Calculated properties

ωB97M-V//r2SCAN+rVV10 predicts that the reaction NiCl* + F* + SiCl4(g) → NiCl2* + SiFCl3(g) at a top Ni atom (originally bonded to 5 F) on NiF2 surface with (110) orientation (1.20 nm² cell) (remark: not checked against measurements; a state may be metastable) has a ΔE of ligand uptake of -0.51 eV. rev-vdW-DF2//r2SCAN+rVV10 predicts that the reaction Ga* + F* + CH4(g) → Ga(CH3)* + HF(g) at a top Ga atom (originally bonded to 5 F) on a-GaF3 (1.39 nm² cell) (remark: not checked against measurements; one site of one small amorphous model) has a ΔE of ligand uptake of 0.26 eV. HSE06-D3(BJ)//r2SCAN+rVV10 predicts that the reaction Hf* + Cl* + HBr(g) → HfBr* + HCl(g) at a top Hf atom (originally bonded to 4 O and 3 Cl) on Cl-covered monoclinic HfO2(-111), 9.2 Cl atoms/nm² (1.31 nm² cell) (remark: not checked against measurements; includes the strain of a crowded layer; may include a rearrangement of the surface) has a ΔE of ligand uptake of 0.03 eV. rev-vdW-DF2//r2SCAN+rVV10 predicts that the reaction Ga* + F* + Hhfac(g) → Ga(hfac)* + HF(g) at a top Ga atom (originally bonded to 3 N and 3 F) on GaN(0001), with three F for every four top Ga atoms (1.40 nm² cell) (remark: not checked against measurements; the polar slab has an unscreened field) has a ΔE of ligand uptake of -1.07 eV. rev-vdW-DF2//r2SCAN+rVV10 predicts that the reaction In* + F* + SiI4(g) → InI* + SiFI3(g) at a top In atom (originally bonded to 3 O and 3 F) on fluorinated bixbyite In2O3(111), with 3.4 F per nm² (1.78 nm² cell) (remark: not checked against measurements) has a ΔE of ligand uptake of -1.10 eV. r2SCAN+rVV10 gives the reaction Zr* + F* + HI(g) → ZrI* + HF(g) at a top Zr atom (originally bonded to already come out onto the surface, 6.4 Å from its site, and has 6 F) on fluorinated (-111)-oriented slab of monoclinic ZrO2 with 18.0 × 10¹⁴ fluorine atoms per cm² (in a rebuilt form of the surface, 1.33 nm² cell) (remark: not checked against measurements; the surface has many rebuilt forms, and lower ones may exist; the surface is metastable, as it has a lower form) a ΔE of ligand uptake of 0.33 eV. HSE06-D3(BJ)//r2SCAN+rVV10 gives the reaction Ni* + Cl* + CF3COOH(g) → Ni(CF3COO)* + HCl(g) at a top Ni atom (originally bonded to 5 Cl) on NiCl2 surface with (10-14) orientation (1.44 nm² cell) (remark: not checked against measurements) a ΔE of ligand uptake of 0.48 eV. rev-vdW-DF2//r2SCAN+rVV10 predicts that the reaction Mn(acac)* + Cl* + Hacac(g) → Mn(acac)2* + HCl(g) at a top Mn atom (originally bonded to 5 Cl) on MnCl2 surface with (10-14) orientation (1.58 nm² cell) (remark: not checked against measurements) has a ΔE of ligand uptake of 0.15 eV. r2SCAN+rVV10 gives the reaction LaCl2* + F* + HCl(g) → LaCl3* + HF(g) at a top La atom (originally bonded to 9 F) on LaF3(0001) (1.33 nm² cell) (remark: not checked against measurements) a ΔE of ligand uptake of -0.12 eV. rev-vdW-DF2//r2SCAN+rVV10 gives the reaction Zr(Me2amd)* + F* + H(Me2amd)(g) → Zr(Me2amd)2* + HF(g) (Me2amd = N,N'-dimethylacetamidinate) at a top Zr atom (originally bonded to already come out onto the surface, 6.4 Å from its site, and has 6 F) on fluorinated (-111)-oriented slab of monoclinic ZrO2 with 18.0 × 10¹⁴ fluorine atoms per cm² (in a rebuilt form of the surface, 1.33 nm² cell) (remark: not checked against measurements; includes a rearrangement of the surface; the surface has many rebuilt forms, and lower ones may exist; the surface is metastable, as it has a lower form) a ΔE of ligand uptake of -0.14 eV. HSE06-D3(BJ)//r2SCAN+rVV10 predicts that the reaction Mg(CH3)* + Cl* + CH4(g) → Mg(CH3)2* + HCl(g) at a top Mg atom (originally bonded to 5 Cl) on MgCl2(10-14) (1.56 nm² cell) (remark: not checked against measurements) has a ΔE of ligand uptake of 2.86 eV. rev-vdW-DF2//r2SCAN+rVV10 gives the reaction Zn* + Cl* + C2H6(g) → Zn(C2H5)* + HCl(g) at a top Zn atom (originally bonded to 4 Cl) on δ-ZnCl2(100) (1.82 nm² cell) (remark: not checked against measurements) a ΔE of ligand uptake of 2.10 eV. r2SCAN+rVV10 gives the reaction Zr(hfac)3* + F* + Hhfac(g) → Zr(hfac)4* + HF(g) at a top Zr atom (originally bonded to 6 F) on (100) crystal plane of beta-phase ZrF4, as a surface (1.54 nm² cell) (remark: not checked against measurements; a state may be metastable; crowded by its periodic images) a ΔE of ligand uptake of 1.15 eV. HSE06-D3(BJ)//r2SCAN+rVV10 gives the reaction Ga* + F* + Si(CH3)3(OCH3)(g) → Ga(OCH3)* + SiF(CH3)3(g) at a top Ga atom (originally bonded to 3 F and 2 O) on surface-fluorinated β-Ga2O3(010), 11.6 F nm⁻² (1.37 nm² cell) (remark: not checked against measurements; the surface is metastable, as it has a lower form) a ΔE of ligand uptake of -0.72 eV. rev-vdW-DF2//r2SCAN+rVV10 predicts that the reaction Al(OCH3)2* + F* + CH3OH(g) → Al(OCH3)3* + HF(g) at a top Al atom (originally bonded to 2 O and 2 F) on amorphous Al2O3 with 7.2 F/nm² (1.11 nm² cell) (remark: not checked against measurements; a state may be metastable; one patch of a glass that a learned potential made; the surface is metastable, as it has a lower form) has a ΔE of ligand uptake of 0.83 eV. rev-vdW-DF2//r2SCAN+rVV10 predicts that the reaction Al* + F* + SiH4(g) → AlH* + SiH3F(g) at the added Al atom (originally bonded to 5 F) on α-AlF3(01-12) carrying one AlF3 adspecies (1.92 nm² cell) (remark: not checked against measurements) has a ΔE of ligand uptake of 0.51 eV. ωB97M-V//r2SCAN+rVV10 gives the reaction Zn* + F* + SiBr4(g) → ZnBr* + SiFBr3(g) at a top Zn atom (originally bonded to 4 F and 1 O) on fluorinated wurtzite ZnO(10-10), with 11.9 F per nm² (1.34 nm² cell) (remark: not checked against measurements; the surface is metastable, as it has a lower form) a ΔE of ligand uptake of -1.30 eV. HSE06-D3(BJ)//r2SCAN+rVV10 gives the reaction Li(CO)* + CO(g) → Li(CO)2* at a top Li atom (originally bonded to 5 F) on LiF surface with (100) orientation (1.18 nm² cell) (remark: not checked against measurements; a state may be metastable) a ΔE of ligand uptake of 1.56 eV. rev-vdW-DF2//r2SCAN+rVV10 predicts that the reaction Sc* + pyridine(g) → Sc(py)* (py = pyridine) at a top Sc atom (originally bonded to 5 F) on five-coordinate site of ScF3(100) (1.62 nm² cell) (remark: not checked against measurements) has a ΔE of ligand uptake of -1.65 eV. r2SCAN+rVV10 gives the reaction Hf(CH3)3* + F* + Al(CH3)3(g) → Hf(CH3)4* + AlF(CH3)2(g) at a top Hf atom (originally bonded to 6 F) on amorphous HfF4 (1.39 nm² cell) (remark: not checked against measurements; one site of one small amorphous model) a ΔE of ligand uptake of 1.06 eV. ωB97M-V//r2SCAN+rVV10 predicts that the reaction Ni(acnac)* + Hacnac(g) → Ni(acnac)2* + H* (on O) (acnac = 4-iminopent-2-en-2-olate) at a top Ni atom (originally bonded to 5 O) on bare NiO(100) (1.38 nm² cell) (remark: not checked against measurements) has a ΔE of ligand uptake of -1.64 eV. RPBE//r2SCAN+rVV10 gives the reaction Co* + Cl* + CH3OH(g) → Co(OCH3)* + HCl(g) at a top Co atom (originally bonded to 5 Cl) on CoCl2 surface with (10-14) orientation (1.49 nm² cell) (remark: not checked against measurements) a ΔE of ligand uptake of 0.66 eV. r2SCAN+rVV10 predicts that the reaction Zr* + F* + H2(g) → ZrH* + HF(g) at a top Zr atom (originally bonded to 6 F) on β-ZrF4(100) (1.54 nm² cell) (remark: not checked against measurements) has a ΔE of ligand uptake of 2.37 eV. r2SCAN+rVV10 gives the reaction Sn(tfac)2* + Htfac(g) → Sn(tfac)3* + H* (on O) (tfac = trifluoroacetylacetonate) at a top Sn atom (originally bonded to 5 O) on adsorbate-free rutile-type SnO2(110) (1.29 nm² cell) (remark: not checked against measurements; a state may be metastable; crowded by its periodic images; sensitive to the slab's thickness) a ΔE of ligand uptake of -1.01 eV. RPBE//r2SCAN+rVV10 predicts that the reaction HfBr2* + F* + SiBr4(g) → HfBr3* + SiFBr3(g) at a top Hf atom (originally bonded to 6 F) on a-HfOF2 (1.39 nm² cell) (remark: not checked against measurements; a state may be metastable; one site of one small amorphous model) has a ΔE of ligand uptake of 0.33 eV. r2SCAN+rVV10 gives the reaction Al* + F* + C2H6(g) → Al(C2H5)* + HF(g) at a top Al atom (originally bonded to 4 F and 2 O) on a-AlOF (in a rebuilt form of the surface, 1.39 nm² cell) (remark: not checked against measurements; one site of one small amorphous model) a ΔE of ligand uptake of 2.21 eV. rev-vdW-DF2//r2SCAN+rVV10 gives the reaction In(OCH3)2* + F* + Si(CH3)3(OCH3)(g) → In(OCH3)3* + SiF(CH3)3(g) at a top In atom (originally bonded to 6 F) on InF3(01-12) (1.17 nm² cell) (remark: not checked against measurements) a ΔE of ligand uptake of -0.21 eV. rev-vdW-DF2//r2SCAN+rVV10 predicts that the reaction La* + Cl* + CH4(g) → La(CH3)* + HCl(g) at a top La atom (originally bonded to 8 Cl) on LaCl3 surface with (10-10) orientation (1.96 nm² cell) (remark: not checked against measurements) has a ΔE of ligand uptake of 2.85 eV. ωB97M-V//r2SCAN+rVV10 gives the reaction YCl3* + NH3(g) → YCl3(NH3)* at a top Y atom (originally bonded to 5 O) on clean Y2O3(111) slab with the bixbyite structure (1.94 nm² cell) (remark: not checked against measurements; a state may be metastable) a ΔE of ligand uptake of 0.03 eV. RPBE//r2SCAN+rVV10 predicts that the reaction Mg* + Hdmae(g) → Mg(dmae)* + H* (on O) (dmae = 2-dimethylaminoethoxide) at a top Mg atom (originally bonded to 5 O) on bare MgO(100) (1.41 nm² cell) (remark: not checked against measurements) has a ΔE of ligand uptake of 0.31 eV. HSE06-D3(BJ)//r2SCAN+rVV10 predicts that the reaction Zn* + F* + Si(CH3)3(OCH3)(g) → Zn(OCH3)* + SiF(CH3)3(g) at a top Zn atom (originally bonded to 5 F) on ZnF2 surface with (110) orientation (1.65 nm² cell) (remark: not checked against measurements) has a ΔE of ligand uptake of -0.46 eV. HSE06-D3(BJ)//r2SCAN+rVV10 gives the reaction Ti(HCOO)3* + HCOOH(g) → Ti(HCOO)4* + H* (on O) at a top Ti atom (originally bonded to 5 O) on adsorbate-free rutile-type TiO2(110) (1.15 nm² cell) (remark: not checked against measurements; a state may be metastable; sensitive to the slab's thickness) a ΔE of ligand uptake of -0.68 eV.